Simulation summary

[DFT-PBEsol] Cs₂PdO₂ in No. 71: shear modulus (Hill average) = 24.86 GPa, Young's modulus (Hill average) = 65.29 GPa, Poisson's ratio (Hill average) = 0.313, longitudinal speed of sound in a polycrystal = 3.653 km/s, transverse speed of sound in a polycrystal = 1.906 km/s
[SevenNet-l3i5 (machine-learned potential)] LiAgHgSiTe₄ in No. 7: shear modulus (Hill average) = 10.76 GPa, Young's modulus (Hill average) = 28.64 GPa, Poisson's ratio (Hill average) = 0.331, longitudinal speed of sound in a polycrystal = 2.768 km/s, transverse speed of sound in a polycrystal = 1.393 km/s, elastic Debye temperature = 146.5 K
[PET-OMAD-S (machine-learned potential)] Pd₅Ag₄ in No. 12: shear modulus (Hill average) = 47.11 GPa, Young's modulus (Hill average) = 127.9 GPa, Poisson's ratio (Hill average) = 0.357, longitudinal speed of sound in a polycrystal = 4.289 km/s, transverse speed of sound in a polycrystal = 2.023 km/s, elastic Debye temperature = 272.2 K
[DFT (r2SCAN)] CdGa₂ in No. 139: shear modulus (Hill average) = 6.68 GPa, Young's modulus (Hill average) = 19.29 GPa, elastic constant C11 = 64.90 GPa, elastic constant C12 = 57.98 GPa, elastic constant C13 = 45.95 GPa, elastic constant C33 = 80.71 GPa
[SevenNet-l3i5 (machine-learned potential)] BaAl₂GeO₆ in No. 148: shear modulus (Hill average) = 50.77 GPa, Young's modulus (Hill average) = 131.4 GPa, elastic constant C11 = 269.6 GPa, elastic constant C12 = 82.12 GPa, elastic constant C13 = 27.42 GPa, elastic constant C33 = 178.6 GPa
[MACE-MPA-0 (machine-learned potential)] Mn4NiCu5 in P3m1 (remark: not the ground state): shear modulus (Hill average) = 43.70 GPa, Young's modulus (Hill average) = 112.5 GPa, elastic constant C11 = 133.9 GPa, elastic constant C12 = 59.61 GPa, elastic constant C13 = 47.78 GPa, elastic constant C33 = 227.4 GPa
[MACE-MPA-0 (machine-learned potential)] Fe₅Ga₇ in No. 107: shear modulus (Hill average) = 42.97 GPa, Young's modulus (Hill average) = 112.0 GPa, elastic constant C11 = 137.4 GPa, elastic constant C12 = 86.71 GPa, elastic constant C13 = 67.64 GPa, elastic constant C33 = 137.6 GPa
[DFT (r2SCAN)] Ca2OPo in P4/nmm: shear modulus (Hill average) = 24.89 GPa, Young's modulus (Hill average) = 64.45 GPa, elastic constant C11 = 88.71 GPa, elastic constant C12 = 72.06 GPa, elastic constant C13 = 17.28 GPa
[MACE-MPA-0 (machine-learned potential)] Ca2Ir3Sn in R-3m: shear modulus (Hill average) = 46.78 GPa, Young's modulus (Hill average) = 125.4 GPa, elastic constant C11 = 198.4 GPa, elastic constant C12 = 98.41 GPa, elastic constant C13 = 94.77 GPa, elastic constant C33 = 202.8 GPa
[vdW-DF3-opt1] Kr in No. 225: shear modulus (Hill average) = 2.70 GPa, Young's modulus (Hill average) = 6.82 GPa, elastic constant C11 = 6.80 GPa, elastic constant C12 = 3.83 GPa, elastic constant C44 = 4.03 GPa
[SevenNet-l3i5 (machine-learned potential)] FeTl₅Cd in No. 40 (remark: doubtful: it relaxed to a cell whose proportions differ from the given one's by over 8%): shear modulus (Hill average) = 3.54 GPa, Young's modulus (Hill average) = 10.11 GPa, Poisson's ratio (Hill average) = 0.428, longitudinal speed of sound in a polycrystal = 1.652 km/s, transverse speed of sound in a polycrystal = 0.587 km/s, elastic Debye temperature = 65.83 K
[MACE-MPA-0 (machine-learned potential)] Ti5Fe3 in Cmmm: shear modulus (Hill average) = 65.68 GPa, Young's modulus (Hill average) = 173.1 GPa, Poisson's ratio (Hill average) = 0.318, longitudinal speed of sound in a polycrystal = 6.344 km/s, transverse speed of sound in a polycrystal = 3.277 km/s, elastic Debye temperature = 455.3 K
[PET-OMat-S (machine-learned potential)] YPt2Sb in P63/mmc: shear modulus (Hill average) = 40.42 GPa, Young's modulus (Hill average) = 108.8 GPa, elastic constant C11 = 179.9 GPa, elastic constant C12 = 125.9 GPa, elastic constant C13 = 72.23 GPa, elastic constant C33 = 170.0 GPa
[SevenNet-0 (machine-learned potential)] NaCuHgSnTe4 in I-4: shear modulus (Hill average) = 6.88 GPa, Young's modulus (Hill average) = 19.15 GPa, elastic constant C11 = 36.31 GPa, elastic constant C12 = 26.41 GPa, elastic constant C13 = 25.97 GPa, elastic constant C33 = 34.04 GPa
[SevenNet-l3i5 (machine-learned potential)] ordered Sc₃Sn₀.₅Ge₀.₅Se₂ in No. 12: shear modulus (Hill average) = 31.19 GPa, Young's modulus (Hill average) = 82.57 GPa, Poisson's ratio (Hill average) = 0.324, longitudinal speed of sound in a polycrystal = 4.884 km/s, transverse speed of sound in a polycrystal = 2.493 km/s, elastic Debye temperature = 299.4 K
[BEEF-vdW] H₂Cd₂O₃ in No. 164: shear modulus (Hill average) = 15.93 GPa, Young's modulus (Hill average) = 41.50 GPa, elastic constant C11 = 102.2 GPa, elastic constant C12 = 47.22 GPa, elastic constant C13 = 10.17 GPa
[PET-OMat-S (machine-learned potential)] HfTi5Ge4 in P4/m: shear modulus (Hill average) = 85.25 GPa, Young's modulus (Hill average) = 208.7 GPa, elastic constant C11 = 260.9 GPa, elastic constant C12 = 60.03 GPa, elastic constant C13 = 79.49 GPa, elastic constant C33 = 183.0 GPa
[PET-OMat-S (machine-learned potential)] A15 Zr₃Sn in No. 223: shear modulus (Hill average) = 35.68 GPa, Young's modulus (Hill average) = 95.13 GPa, elastic constant C11 = 160.4 GPa, elastic constant C12 = 62.33 GPa, elastic constant C44 = 28.78 GPa, Poisson's ratio (Hill average) = 0.333
[PET-MAD-S 1.6+D3(BJ) (machine-learned potential)] SnHg3Se2Te2 in Cmm2: shear modulus (Hill average) = 11.82 GPa, Young's modulus (Hill average) = 31.58 GPa, Poisson's ratio (Hill average) = 0.336, longitudinal speed of sound in a polycrystal = 2.510 km/s, transverse speed of sound in a polycrystal = 1.248 km/s, elastic Debye temperature = 132.7 K
[PET-OMat-S (machine-learned potential)] YSc2Pd3 in P4/mmm: shear modulus (Hill average) = 32.62 GPa, Young's modulus (Hill average) = 88.31 GPa, elastic constant C11 = 136.1 GPa, elastic constant C12 = 82.21 GPa, elastic constant C13 = 81.46 GPa, elastic constant C33 = 143.8 GPa
[MACE-MPA-0 (machine-learned potential)] Co₂NiPtAl₄ in No. 25: shear modulus (Hill average) = 63.38 GPa, Young's modulus (Hill average) = 170.7 GPa, Poisson's ratio (Hill average) = 0.347, longitudinal speed of sound in a polycrystal = 5.828 km/s, transverse speed of sound in a polycrystal = 2.824 km/s, elastic Debye temperature = 406.9 K
[MACE-MPA-0 (machine-learned potential)] Mg2GeO4 in Imma: shear modulus (Hill average) = 87.59 GPa, Young's modulus (Hill average) = 218.6 GPa, Poisson's ratio (Hill average) = 0.248, longitudinal speed of sound in a polycrystal = 7.971 km/s, transverse speed of sound in a polycrystal = 4.614 km/s, elastic Debye temperature = 692.4 K [experiment: Mg2GeO4 (olivine structure, Pnma): longitudinal speed of sound = 7.31 km/s (polycrystal, bulk density 4.038 g/cm3), transverse speed of sound = 4.16 km/s (polycrystal, bulk density 4.038 g/cm3); Mg2GeO4 (spinel, Fd-3m): shear modulus = 110 GPa (single crystal, 298 K)]
[PET-MAD-S 1.6 (machine-learned potential)] Nb₃Pt₂ in No. 139: shear modulus (Hill average) = 42.86 GPa, Young's modulus (Hill average) = 118.7 GPa, elastic constant C11 = 198.7 GPa, elastic constant C12 = 178.5 GPa, elastic constant C13 = 139.0 GPa, elastic constant C33 = 226.2 GPa
[MACE-MPA-0 (machine-learned potential)] Sr₂Os₄GeP₃ in No. 38: shear modulus (Hill average) = 46.43 GPa, Young's modulus (Hill average) = 116.6 GPa, Poisson's ratio (Hill average) = 0.256, longitudinal speed of sound in a polycrystal = 3.841 km/s, transverse speed of sound in a polycrystal = 2.200 km/s, elastic Debye temperature = 272.4 K
[MACE-MPA-0 (machine-learned potential)] Au6Mn5 in Immm (remark: not the ground state): shear modulus (Hill average) = 27.45 GPa, Young's modulus (Hill average) = 75.50 GPa, Poisson's ratio (Hill average) = 0.375, longitudinal speed of sound in a polycrystal = 3.299 km/s, transverse speed of sound in a polycrystal = 1.474 km/s, elastic Debye temperature = 191.0 K
[PET-OMat-S (machine-learned potential)] Pd5Mn in Cmmm: shear modulus (Hill average) = 50.64 GPa, Young's modulus (Hill average) = 136.3 GPa, Poisson's ratio (Hill average) = 0.346, longitudinal speed of sound in a polycrystal = 4.475 km/s, transverse speed of sound in a polycrystal = 2.173 km/s, elastic Debye temperature = 293.8 K
[MACE-MPA-0 (machine-learned potential)] MnCoP₂ in No. 123, P = 6 GPa: shear modulus (Hill average) = 99.93 GPa, Young's modulus (Hill average) = 277.8 GPa, Poisson's ratio (Hill average) = 0.390, longitudinal speed of sound in a polycrystal = 8.617 km/s, transverse speed of sound in a polycrystal = 3.659 km/s, elastic Debye temperature = 575.9 K
[GFN1-xTB (tight binding)] Ga₆As₅Sb in No. 156: shear modulus (Hill average) = 24.92 GPa, Young's modulus (Hill average) = 65.16 GPa, elastic constant C11 = 91.53 GPa, elastic constant C12 = 43.48 GPa, elastic constant C13 = 32.40 GPa, elastic constant C33 = 107.2 GPa
[EAM (force field)] FeCo₃Pd in No. 44: shear modulus (Hill average) = 49.52 GPa, Young's modulus (Hill average) = 135.1 GPa, Poisson's ratio (Hill average) = 0.364, longitudinal speed of sound in a polycrystal = 4.991 km/s, transverse speed of sound in a polycrystal = 2.305 km/s, elastic Debye temperature = 336.9 K
[hybrid DFT (HSE06)] FeCo2InN in P4/mmm (remark: doubtful): shear modulus (Hill average) = 94.29 GPa, Young's modulus (Hill average) = 241.8 GPa, elastic constant C11 = 293.9 GPa, elastic constant C12 = 135.5 GPa, elastic constant C13 = 105.3 GPa, elastic constant C33 = 393.3 GPa
[PET-OMAD-S (machine-learned potential)] ordered AgSn₁.₅Ge₀.₅Te₃ in No. 12: shear modulus (Hill average) = 22.10 GPa, Young's modulus (Hill average) = 57.95 GPa, Poisson's ratio (Hill average) = 0.311, longitudinal speed of sound in a polycrystal = 3.345 km/s, transverse speed of sound in a polycrystal = 1.751 km/s, elastic Debye temperature = 194.2 K
[MACE-MPA-0 (machine-learned potential)] LaLuH₂O₂S₂ in No. 6: shear modulus (Hill average) = 24.10 GPa, Young's modulus (Hill average) = 64.21 GPa, Poisson's ratio (Hill average) = 0.332, longitudinal speed of sound in a polycrystal = 4.314 km/s, transverse speed of sound in a polycrystal = 2.162 km/s, elastic Debye temperature = 283.1 K